| formula | space group | system | method | remark | result |
|---|---|---|---|---|---|
| Hf_S in free-standing monolayer 2H-WS2 | - | - | rev-vdW-DF2 | such values missed their lab check | transition level above valence band (+1/0) 0.09 eV; transition level below conduction band (+1/0) 1.78 eV; transition level relative to the vacuum level (+1/0) -5.84 eV; transition level above valence band (0/-1) 2.23 eV; transition level below conduction band (0/-1) -0.36 eV; transition level relative to the vacuum level (0/-1) -3.70 eV |
| B-ditantalum pentoxide | - | interstitial As (As_i) | HSE | a lower state may be missing; a less sure level; the host's gap is unsure; this method missed its lab check | transition level above valence band (+3/-1) 3.72 eV; transition level below conduction band (+3/-1) 1.04 eV |
| zinc blende carborundum | - | interstitial Co (Co_i) | G0W0 from r2SCAN + r2SCAN relaxation energies | a lower state may be missing; less sure for a partly filled d or f shell; a doubtful quasiparticle; not converged with the cell's size; not checked against measurements | transition level above valence band (0/-1) 1.91 eV |
| monoclinic hafnium(IV) oxide | - | Ti at the Hf position (TiHf), total magnetic moment 1 μB for q = -1 and 2 μB for q = -2 | HISS | this method missed its lab check | transition level above valence band (-1/-2) 5.88 eV; transition level below conduction band (-1/-2) 0.69 eV |
| Nb_W in free-standing monolayer 2H-WSe2 | - | - | rev-vdW-DF2 | depends on the cell's size; a carrier spreads over the cell; such values missed their lab check | transition level above valence band (0/-1) 0.43 eV; transition level below conduction band (0/-1) 1.17 eV; transition level relative to the vacuum level (0/-1) -4.88 eV |
| hexagonal boron nitride | - | interstitial As (As_i) | DD-RSH-CAM | a lower state may be missing; this method missed its lab check | transition level above valence band (0/-1) 3.93 eV; transition level below conduction band (0/-1) 2.80 eV; transition level above valence band (-1/-2) 5.82 eV; transition level below conduction band (-1/-2) 0.91 eV |
| single F adatom on a freestanding 1T-PtSe2 monolayer | - | - | HSE | such values missed their lab check | transition level above valence band (+1/0) 0.61 eV; transition level below conduction band (+1/0) 1.37 eV; transition level relative to the vacuum level (+1/0) -5.52 eV; transition level above valence band (0/-1) 1.31 eV; transition level below conduction band (0/-1) 0.67 eV; transition level relative to the vacuum level (0/-1) -4.83 eV |
| β-trisilicon tetranitride | - | interstitial Au (Au_i), total magnetic moment 1 μB for q = -2 and 0 μB for q = -3 | HISS | one charge is never the lowest (negative U); this method missed its lab check | transition level above valence band (-2/-3) 5.66 eV; transition level below conduction band (-2/-3) 0.96 eV |
| ScAl7N8 | Cm | Hf at the Sc position (HfSc), atomically ordered alloy | DD-RSH-CAM | spin-orbit coupling matters here, and is left out; less sure for a partly filled d or f shell; a lower state may be missing; this method missed its lab check | transition level above valence band (+1/0) 5.45 eV; transition level below conduction band (+1/0) 0.56 eV |
| β-gallium sesquioxide | C2/m | O vacancy (VO), ground-state configuration in each charge state | HSE | its two charges lie on unlike sites or axes; not checked against measurements | transition level above valence band (+2/0) 2.77 eV; pressure coefficient of the transition level's height above the valence band (+2/0) -24 meV/GPa; pressure coefficient of the transition level's depth below the conduction band (+2/0) 70 meV/GPa |
| zinc blende ZnSe | F-43m | Sn at the Se position (SnSe) | HSE | a charge may not be stable; the host's gap may be too narrow | transition level above valence band (-1/-2) 2.31 eV; transition level below conduction band (-1/-2) 0.11 eV |
| α-aluminum(III) oxide | - | Ta at the Al position (TaAl) | r2SCAN with HSE06 band edges | spin-orbit coupling matters here, and is left out; less sure for a partly filled d or f shell; a charge may not be stable; the host's gap may be too narrow | transition level above valence band (-1/-2) 7.86 eV; transition level below conduction band (-1/-2) 0.25 eV |
| substitutional O at an inner N site in a freestanding WSi2N4 monolayer | - | - | rev-vdW-DF2 | such values missed their lab check | transition level above valence band (+1/-1) 1.33 eV; transition level below conduction band (+1/-1) 0.75 eV; transition level relative to the vacuum level (+1/-1) -4.01 eV |
| N on O's site in amorphous In-Zn oxide (In:Zn = 1:2) | - | at an O site originally bonded to Zn at 1.92 Å, Zn at 1.99 Å, Zn at 2.06 Å, In at 2.28 Å | r²SCAN | a learned potential made the glass; not checked against measurements, and a related check on crystals missed; one site in one model | transition level above valence band (+1/-1) 0.89 eV |
| FeSi-type ruthenium monosilicide | - | H at the Si position (HSi) | DD-RSH-CAM | an unsure finite-size correction; spin-orbit coupling matters here, and is left out; a charge may not be stable; a less sure level; this method missed its lab check | transition level above valence band (-2/-3) 0.18 eV; transition level below conduction band (-2/-3) 0.28 eV |
| an extra Ga atom in fluorosilicate glass (SiOF) with 7% F | - | mean over cells' lowest sites | r2SCAN+rVV10 on r2SCAN geometries | not checked against measurements; the glass is a bond-switching model | transition level above valence band (+1/0) 4.86 eV |
| tungstia (WO3) | P2_1/c | interstitial Al (Al_i) | r2SCAN with HSE06 band edges + a hydrogenic model with r2SCAN's band mass | a lower state may be missing; the host's gap is unsure | transition level above valence band (+3/+2) 3.00 eV; transition level below conduction band (+3/+2) 0.11 eV; transition level above valence band (+2/+1) 3.05 eV; transition level below conduction band (+2/+1) 0.05 eV; transition level above valence band (+1/0) 3.09 eV; transition level below conduction band (+1/0) 0.01 eV |
| sinoite (disilicon dinitride oxide) | - | interstitial Ni (Ni_i) | HSE | a lower state may be missing; less sure for a partly filled d or f shell; the host's gap may be too narrow; this method missed its lab check | transition level above valence band (+2/+1) 1.29 eV; transition level below conduction band (+2/+1) 5.30 eV; transition level above valence band (+1/0) 4.30 eV; transition level below conduction band (+1/0) 2.29 eV; transition level above valence band (0/-1) 4.81 eV; transition level below conduction band (0/-1) 1.78 eV |
| indium gallium zinc oxide (InGaZnO4) | #10 | Tc substitutional on Ga, ordered cation arrangement, net magnetization 2 μB (q = +2), 3 μB (q = +1) | r²SCAN | this method missed its lab check | transition level above valence band (+2/+1) 1.30 eV; transition level below conduction band (+2/+1) 0.49 eV |
| wurtzite aluminium nitride | P6_3mc | interstitial Ni (Ni_i) | HSE | a lower state may be missing; less sure for a partly filled d or f shell; the host's gap may be too narrow; this method missed its lab check | transition level above valence band (+2/+1) 1.88 eV; transition level below conduction band (+2/+1) 3.72 eV; transition level above valence band (+1/0) 3.04 eV; transition level below conduction band (+1/0) 2.56 eV |
| wurtzite gallium mononitride | - | Pb at the Ga position (PbGa), total magnetic moment 0 μB for q = +1 and 1 μB for q = 0 | HISS | this method missed its lab check | transition level above valence band (+1/0) 3.21 eV; transition level below conduction band (+1/0) 0.85 eV |
| Re on Ti's site in free-standing monolayer TiS3 | - | - | HSE | depends on the cell's size; such values missed their lab check | transition level above valence band (0/-1) 1.28 eV; transition level below conduction band (0/-1) -0.19 eV; transition level relative to the vacuum level (0/-1) -4.49 eV |
| monoclinic zirconium(IV) oxide | P2_1/c | O vacancy (VO), O site in a shell of 4 Zr, mean radius 2.21 Å, charge states +1 and 0 with net moments of 1 μB and 0 μB respectively, the +1 state being metastable | HISS | this method missed its lab check | transition level above valence band (+1/0) 4.33 eV; transition level below conduction band (+1/0) 1.81 eV |
| germanium-I | - | substitutional Ru atom (RuGe) | r2SCAN with HSE06 band edges | an unsure finite-size correction; spin-orbit coupling matters here, and is left out; less sure for a partly filled d or f shell; this method missed its lab check | transition level above valence band (0/-1) 0.58 eV; transition level below conduction band (0/-1) 0.18 eV |
| an adatom of Cl on free-standing monolayer phosphorene | - | - | r2SCAN+rVV10 | such values missed their lab check | transition level above valence band (+1/0) -0.06 eV; transition level below conduction band (+1/0) 1.09 eV; transition level relative to the vacuum level (+1/0) -5.25 eV; transition level above valence band (0/-1) 0.86 eV; transition level below conduction band (0/-1) 0.17 eV; transition level relative to the vacuum level (0/-1) -4.34 eV |
| interstitial O in a non-crystalline In-Ga-Zn mixed oxide (In:Ga:Zn = 4:1:1 by moles of metal) | - | at a site where it rests at charge 0 as a peroxide ion, with O bonded to In at 2.12 Å, Ga at 2.18 Å, and O bonded to Zn at 1.97 Å, In at 2.12 Å | r²SCAN | a learned potential made the glass; not checked against measurements, and a related check on crystals missed; one site in one model; includes a lasting rearrangement of the glass | transition level above valence band (0/-2) 0.20 eV |
| F_Se in free-standing monolayer 1T-SnSe2 | - | - | HSE | depends on the cell's size; such values missed their lab check | transition level above valence band (0/-1) 1.76 eV; transition level below conduction band (0/-1) -0.23 eV; transition level relative to the vacuum level (0/-1) -4.82 eV |
| rutile tin(IV) oxide | - | interstitial Mn (Mn_i) | DD-RSH-CAM | a lower state may be missing; less sure for a partly filled d or f shell; an unsure finite-size correction; a charge may not be stable; the carriers may be the host's own; the host's gap may be too wide; this method missed its lab check | transition level above valence band (+5/+4) 0.76 eV; transition level below conduction band (+5/+4) 3.39 eV |
| zinc blende gallium monophosphide | F-43m | Na at the Ga position (NaGa) | DD-RSH-CAM | a less sure level | transition level above valence band (0/-1) 0.56 eV; transition level below conduction band (0/-1) 1.75 eV |
| Ti_Mo–V_Se complex in free-standing monolayer 2H-MoSe2 | - | - | r2SCAN+rVV10 + SOC | such values missed their lab check | transition level above valence band (+1/0) -0.19 eV; transition level below conduction band (+1/0) 1.65 eV; transition level relative to the vacuum level (+1/0) -5.67 eV; transition level above valence band (0/-1) 0.56 eV; transition level below conduction band (0/-1) 0.90 eV; transition level relative to the vacuum level (0/-1) -4.92 eV |
| C replacing one Se atom in isolated 1L pentagonal PdSe2 | - | - | HSE | a charge is only barely stable; such values missed their lab check | transition level above valence band (0/-1) 2.19 eV; transition level below conduction band (0/-1) 0.02 eV; transition level relative to the vacuum level (0/-1) -3.79 eV |
| YAG (yttrium aluminium garnet) | - | B at the O position (BO) | HSE | a charge may not be stable; the carriers may be the host's own; the host's gap may be too narrow | transition level above valence band (-2/-3) 6.24 eV; transition level below conduction band (-2/-3) 0.05 eV |